Calculated properties

BaS3 [P21212]
functional: r2SCAN + SOC
remark: The undoped crystal's own electrons and holes change the coefficient by 10 μV/K or more up to 10¹⁸ per cm³ at 900 K, and the second set's often at heavier doping and lower temperature too. Those values hang on the gap, and on giving electrons and holes the same relaxation time. r2SCAN usually makes a gap too narrow. HSE06 gives these bands a gap of 1.98 eV
intrinsic Seebeck coefficient along the a axis at 600 K: -320 uV/K
thermoelectric power of the undoped crystal parallel to the b axis at 600 K: -852 uV/K
S$_c$ (undoped, 600 K): -693 uV/K

IrNi$_5$Ti$_2$ [Pbam, no. 55]
functional: r2SCAN
V$_{zz}$ at the Ir nucleus: -15.6 ×10²¹ V/m²
EFG asymmetry parameter η at the Ir site: 0.31